Calculated properties

## substitutional V on the Se site in freestanding monolayer 2H-WSe2
rev-vdW-DF2 results
most stable charge with Fermi level in mid gap: 0.00 e

## rhombohedral ZnInGaO4 (zinc indium gallium oxide) (R3m), tungsten-on-zinc substitution, chemical potentials referenced to the elemental phases
r2SCAN with HSE06 band edges results
remark: an unsure finite-size correction; not checked against measurements
formation energy with Fermi level in mid gap: -2.95 eV
most stable charge with Fermi level in mid gap: 4 e

## gaseous PEt2
PBE0-D3(BJ) results
dipole moment: 1.58 D
HOMO energy: -5.89 eV
computed HOMO-LUMO gap: 3.78 eV
zero-point energy: 344.2 kJ/mol
standard entropy at 298 K: 353 J/(mol K)
harmonic wavenumber of the strongest infrared band: 3121 cm-1

## pair of neutral Ti and Pd atoms in vacuum, lowest-energy electronic solution found
scalar-relativistic r2SCAN results
highest occupied orbital energy (0.25 Å apart): -4.24 eV
highest occupied orbital energy (0.3 Å apart): -7.34 eV
highest occupied orbital energy (0.35 Å apart): -6.47 eV
highest occupied orbital energy (0.4 Å apart): -5.21 eV
highest occupied orbital energy (0.45 Å apart): -2.34 eV
highest occupied orbital energy (0.5 Å apart): -2.70 eV